First-principles data

Crystal & Space group & Method & Intraband plasma frequency ω$_p$ (isotropic average) [eV] & Bulk resistivity × MFP, directional mean [10⁻¹⁶ Ω m²] \\
\hline
InCu$_2$ & Fd-3m & r2SCAN & 6.494 & 12.34 \\